First-principles data

(2×2) oxygen-covered Ru(0001) surface (¼ ML in threefold hcp sites), MoF6 adsorbed, lateral cell area: 1.01 nm² by r2SCAN+rVV10 => shortest distance from the molecule's Mo to the surface's Ru 2.75 Å, shortest distance from the molecule's Mo to the surface's O 2.13 Å, shortest distance from the molecule's F to the surface's Ru 2.10 Å, elongation of the molecule's most stretched Mo-F bond on adsorption 18 %, net Bader charge of the adsorbed molecule -0.90 e